First-principles data

## otherwise hydrogen-covered silicon (110) face, band of the antisymmetric deformation of SiH3 bonded to Ge (2 modes per cell) at the reacting site after the step SiH4(g) → SiH3* + H* (at two bonded surface atoms (bare Ge and bare Ge)), 1.3 nm² per periodic cell
GGA-PBEsol results
remark: the product may have lower forms
harmonic vibrational frequency (intensity-weighted average): 883 cm⁻¹

## MoF6 adsorbed on Mo(111)
rev-vdW-DF2 results
change in zero-point energy upon adsorption: -0.06 eV
sum of net atomic Bader charges over the adsorbate: -1.39 e
adsorption-induced work function shift Δφ for a surface area of 1.2 nm² per adsorbate: 1.30 eV
highest harmonic wavenumber of the adsorbate: 652 cm⁻¹

## HfF4 in amorphous form, reaction Hf* + 4 F* + Al(CH3)3(g) → Hf vacancy + HfF3(CH3)(g) + AlF(CH3)2(g) at a top Hf atom (originally bonded to 6 F), 1.39 nm² slab cell
rev-vdW-DF2//r²SCAN+rVV10 results
remark: r2SCAN+rVV10 missed its lab check on which materials etch; one site of one small amorphous model
total reaction energy per atom removed: 2.33 eV

## α-As2Te3 (C2/m), interstitial Ru atom
DD-RSH-CAM results
remark: a lower state may be missing; spin-orbit coupling matters here, and is left out; less sure for a partly filled d or f shell; this method missed its lab check
trap level Et − Ev (0/+2): 0.34 eV
trap depth Ec − Et (0/+2): 0.26 eV

## non-crystalline Si3N4 with 4.3 surface NH2 and 4.3 surface NH per square nanometer, reaction [C3H6Cl2Si]H* + RuO4 → [C3H6Cl2Si]ORuO2(OH)* at a full inhibitor layer of trichloro(propyl)silane (bound by Si(nPr)Cl3 + H* → SiC3H7Cl2* + HCl; 2.6 per nm²), A = 1.16 nm², P = 10 Pa
transition-state theory on optB88-vdW//r²SCAN+rVV10 results
remark: not checked against measurements; its edge-sharing tetrahedra may be unusually reactive; one patch of a glass that a learned potential made; the slab has a lower form; with estimated vibrations
common logarithm of the net per-site reaction rate in s⁻¹ at 150 °C, competition from other reactions ignored: -6.8
common logarithm of the net per-site reaction rate in s⁻¹ at 250 °C, competition from other reactions ignored: -5.5
common logarithm of the net per-site reaction rate in s⁻¹ at 350 °C, competition from other reactions ignored: -6.0

## OH-covered Cu2O(100) (5.6 bridging OH per nm²), a model for native Cu oxide, trichloro(cyclopentadienyl)hafnium adsorbed, A = 1.43 nm², P = 10 Pa
transition-state theory on rev-vdW-DF2//r²SCAN+rVV10 results
remark: not checked against measurements; includes a rearrangement of the surface
log10 of the equilibrium fractional coverage of the molecular (non-dissociated) precursor state at 250 °C, ignoring its reactions: -5.1

## Cr(CO)6 adsorbed on amorphous SiO2 with 4.1 OH per nm², coverage 0.69 per nm², intact
rev-vdW-DF2//r²SCAN+rVV10 results
remark: the same calculation in r2SCAN+rVV10 missed its lab check; one small patch, and a learned potential made the glass; the surface is metastable, as it has a lower form
E_ads (negative for stable adsorption): -0.62 eV

## CH3NH2* dissociation to CH2NH2* + H* on the CoSi2(110) surface exposing both Co and Si
RPBE//rev-vdW-DF2 results
energy barrier for the surface reaction from the adsorbed initial state: 1.38 eV
Ea,app (from the gas-phase reactant): 0.72 eV